| Compound | Case | Functional | Remark | Theoretical VBM–CBM gap [eV] |
|---|---|---|---|---|
| rutile-phase TiO2 in which, per 16 formula units, P occupies 4 of the Ti sites and 1 Ti site is left empty | lowest arrangement found, stress-free, space group P1 | r2SCAN+rVV10 | not checked against measurements; the rutile cell can't hold a distortion that may lower it | 2.72 |